DFT results

When Ca₃La (space group No. 221) is calculated with GGA-PBEsol, the ρ_calc is 2.732 g/cm3, the average nearest-neighbor distance is 3.819 Å, the cell parameter a is 5.401 Å, the average distance from Ca to its 12 nearest neighbors is 3.819 Å and the average distance from La to its 12 nearest neighbors is 3.819 Å.
Measurements on RbF (Fm-3m) find a density of 3.844 g/cm³ (NaCl structure, 298 K, X-ray density, X-ray diffraction) and a = 5.64 Å (cF8). When B1 rubidium fluoride is calculated with GGA-PBEsol, the ρ_calc is 3.930 g/cm3, the average nearest-neighbor distance is 2.805 Å, the cell parameter a is 5.610 Å and the ⟨d⟩ from the Rb site to its 6 NNs is 2.805 Å.
We ran GGA-PBEsol on ordered In₀.₂₅Ga₀.₅Al₀.₂₅As (space group No. 111) and found that its ρ_calc is 5.012 g/cm3, its average nearest-neighbor distance is 2.485 Å, its cell parameter a is 5.767 Å, its c-axis length is 5.787 Å and its ⟨d⟩ from the As site to its 4 NNs is 2.501 Å.
We ran r²SCAN on P-AlCTi₃ (-1.5% biaxial strain in the (001) plane) and found that its ρ_calc is 4.290 g/cm3, its average nearest-neighbor distance is 2.231 Å, its minimum first-shell distance around Ti is 2.052 Å, its largest Ti–ligand distance in the first coordination shell is 2.098 Å and its out-of-plane strain ε⊥ for the (001) orientation is 0.687 %.
When Bi₂CaPb₂ (space group No. 164) is calculated with GGA-PBEsol, the ρ_calc is 8.338 g/cm3, the average nearest-neighbor distance is 3.247 Å, the cell parameter a is 5.346 Å, the c-axis length is 7.021 Å and the ⟨d⟩ from the Pb site to its 4 NNs is 3.207 Å.
Measurements on BPS4 (α, orthorhombic, I222) find a density of 2.12 g/cm³ (calculated from measured lattice parameters, X-ray). We ran GGA-PBEsol on BPS4 (space group I-4) and found that its ρ_calc is 2.543 g/cm3, its average nearest-neighbor distance is 1.946 Å, its cell parameter a is 5.283 Å, its c-axis length is 7.956 Å and its ⟨d⟩ from the S site to its 2 NNs is 1.996 Å.
When F₃LiPb (space group No. 221) is calculated with GGA-PBEsol, the ρ_calc is 7.869 g/cm3, the average nearest-neighbor distance is 2.086 Å, the cell parameter a is 3.853 Å and the ⟨d⟩ from the Pb site to its 12 NNs is 2.725 Å.
We ran GGA-PBEsol on ordered Mg₀.₅Cd₀.₅Te (space group No. 115) and found that its ρ_calc is 4.815 g/cm3, its average nearest-neighbor distance is 2.793 Å, its average distance from Cd to its 4 nearest neighbors is 2.814 Å and its average distance from Mg to its 4 nearest neighbors is 2.786 Å.